formation of SiHF(GeH$_3$)$_2$ and GeH$_4$ from HF and SiH(GeH$_3$)$_3$ in aqueous solution, undissociated molecules at 1 mol/L in pure water, no explicit solvent / DLPNO-CCSD(T)/CBS//B3LYP-D4 plus ωB97M-V/SMD solvation (remark: checked against only a few measurements; the continuum hydrates HF too weakly) / ΔG$_{rxn}$ at 25 °C: -75.9 kJ/mol
gas-phase dissociative ionization e⁻ + n-Si4H10 → SiH3SiH2SiH2⁺ + SiH3 + 2 e⁻, parent molecule: tetrasilane / ωB97M-V//ωB97X-D3(BJ) (remark: not checked against measurements) / thermochemical threshold at 0 K: 9.96 eV
amorphous In-Ga-Zn oxide (In:Ga:Zn = 1:1:4), Ga atom (bonded to 4 O at 1.79 to 1.87 Å), defect-free, quenched sample 1 / LAK on r2SCAN geometries (remark: such values missed their lab check; a learned potential made the glass) / ⁷¹Ga quadrupolar coupling constant C_Q: -13.6 MHz
splitting of a free AlF(OH) molecule into neutral Al(OH) and F fragments / ωB97M-V//ωB97X-D3(BJ) (remark: not checked against measurements) / D_0: 4.42 eV
GaInO$_4$Zn (space group No. 10), Al$_{Zn}$-V$_{O}$ complex, with its cations ordered, on the O site with 2 Ga + 2 Zn neighbours at a mean 2.03 Å, net spin 1 μB at charge +2 and 0 μB at charge +1, in a metastable form at charge +2 / DD-r2SCAN + one-dimensional multiphonon theory with HSE06 coupling (remark: one charge is never the lowest (negative U); the pair isn't bound at some charges; depends on where the coupling is taken; such values missed their lab check badly, and real capture can be far faster) / σ$_p$ (direct multiphonon, 300 K, q = +1): 2e-20 cm²
clean CoSi$_2$(111) surface with Si–Co–Si trilayer termination, O atom (in C2H3O; bonded to C, and to Si of the surface) of reacted acetic acid (split into C2H3O (on Co and Si) and OH (on Si)), coverage 0.91 per nm² / PBEsol ΔSCF on r2SCAN+rVV10 geometries (remark: its lab check passed, but had no case like this; other products may be lower) / O 1s BE (vs. E$_F$, one-point calibration to experiment): 531.84 eV
rutile-type TiO$_2$ with 1 substitutional Ga on the Ti sublattice and 1 interstitial Li per 8-formula-unit cell, lowest arrangement found, stress-free, space group P-1, the ideal rutile cell's axes a ≤ b / PBEsol on r2SCAN+rVV10 geometries (remark: not checked against measurements) / average Born effective charge of O along the a axis: -2.70 e / average Born dynamical charge of O along b: -2.91 e / site-averaged BEC of O along c: -3.42 e / average Born effective charge of Li along the a axis: 0.82 e / average Born dynamical charge of Li along b: 1.00 e / site-averaged BEC of Li along c: 0.94 e
ferroelectric orthorhombic HfO$_2$, V$_{Hf}$-V$_{O}$ complex, charge -1, spin 1/2, on the O site with 3 Hf at a mean 2.10 Å, about C1 symmetry, nucleus: O with 3 Hf at 2.09 to 2.10 Å, 2.71 Å from the atom with the most spin / r2SCAN on HSE06 geometries (remark: this charge is never the stable one; the electron may be partly the host's own; in a test radical the isotropic part was over 25% off the all-electron value) / isotropic part of the ¹⁷O hyperfine tensor: -6.53 MHz / oxygen-17 anisotropic hyperfine constant b, defined by A∥ = a + 2b: -4.39 MHz
CHC* + O* → C2* + OH* step on the (111) surface of Mo / optB88-vdW//rev-vdW-DF2 (remark: not checked against measurements) / reaction energy for separately adsorbed reactants and products: 0.28 eV
GaN (space group No. 186), ordered Al-for-Ga substitution (1 per 4 Ga sites), wurtzite structure, neutral Ga3AlN4 cell of symmetry P3m1, Al fills whole (0001) planes, in tension along [0001], other stresses relaxed / DFT (r2SCAN) / transverse strain ε$_⊥$ orthogonal to [2$\bar{1}$$\bar{1}$0] and the load under an applied tensile strain of 1%: -0.2 % / transverse strain ε$_⊥$ orthogonal to [2$\bar{1}$$\bar{1}$0] and the load under an applied tensile strain of 2.5%: -0.4 % / transverse strain ε$_⊥$ orthogonal to [2$\bar{1}$$\bar{1}$0] and the load under an applied tensile strain of 5%: -0.8 % / transverse strain ε$_⊥$ orthogonal to [2$\bar{1}$$\bar{1}$0] and the load under an applied tensile strain of 7.5%: -1.0 % / transverse strain ε$_⊥$ orthogonal to [2$\bar{1}$$\bar{1}$0] and the load under an applied tensile strain of 10%: -1.2 % / transverse strain ε$_⊥$ orthogonal to [2$\bar{1}$$\bar{1}$0] and the load under an applied tensile strain of 12.5%: -1.3 %
gas-phase dissociation Si(CH2tBu)Cl3 → Si(CH2tBu)Cl2 + Cl / r2SCAN-D4//ωB97X-D3(BJ) (remark: not checked against measurements) / D_0: 4.61 eV
gas-phase dissociation BH(NMe2) → BH + NMe2 / ωB97M-V//ωB97X-D3(BJ) (remark: not checked against measurements) / D_0: 4.57 eV
amorphous Si$_3$N$_4$ with surface densities of 4.3 NH$_2$ and 4.3 NH per nm², reaction Mo(C6H6)2 → Mo(C6H6)* + C6H6 at a full inhibitor layer of acetic acid (bound by AcOH + NH2* → C2H3O2* + NH3; 4.3 per nm²), less one molecule per cell,, 1.16 nm² cell, gas at 10 Pa / transition-state theory on optB88-vdW//r2SCAN+rVV10 (remark: not checked against measurements; a structure isn't fully relaxed; its edge-sharing tetrahedra may be unusually reactive; one patch of a glass that a learned potential made; the slab has a lower form; with estimated vibrations) / lg(r$_{net}$ / s⁻¹) per site, competing pathways excluded, T = 150 °C: -7.3 / lg(r$_{net}$ / s⁻¹) per site, competing pathways excluded, T = 250 °C: -5.3 / lg(r$_{net}$ / s⁻¹) per site, competing pathways excluded, T = 350 °C: -4.0
phosphosilicate glass with one P to eight Si (modelled as Si32P4O74), reaction Si-O + HCl → Si-Cl + H-O of one molecule with one Si-O bond, at one 1.61 Å bond picked as typical, with the attacked Si bonded to 4 O, and the leaving O to 2 Si at an angle of 158° to the bond / rev-vdW-DF2 on r2SCAN+rVV10 geometries (remark: not checked against measurements; the glass is a bond-switching model) / energy of the pre-reaction complex relative to the gas-phase molecule and the bare glass: -0.24 eV
Ru + Lu system (two neutral atoms in free space), lowest electronic state found, relative to the separate atoms / scalar-relativistic Hartree-Fock (remark: not checked against measurements) / pair interaction energy at an interatomic distance of 0.35 Å: 10422.5 eV / pair interaction energy at an interatomic distance of 0.4 Å: 7122.3 eV / pair interaction energy at an interatomic distance of 0.45 Å: 4975.7 eV / pair interaction energy at an interatomic distance of 0.5 Å: 3483.9 eV / pair interaction energy at an interatomic distance of 0.6 Å: 1825.7 eV / pair interaction energy at an interatomic distance of 0.7 Å: 1032.0 eV
the aqueous cleavage of the Si-C bond of Si(CH3)2(OH)-CH3 (a cluster model of a low-k organosilicate) by OH⁻, 3 further explicit waters, etchant at 1 mol/L, direct path with no adduct / DLPNO-CCSD(T)/CBS//B3LYP-D4 plus ωB97M-V/SMD solvation (remark: this method missed its lab check) / G(reactant complex) − G(separated reactants) at 25 °C: 4.6 kJ/mol / Gibbs energy of the transition state relative to the separated reactants (Si-O forms, Si-C breaks and H transfer, 25 °C): 145.5 kJ/mol / Gibbs free energy change from the separated reactants to the product complex at 25 °C: -96.5 kJ/mol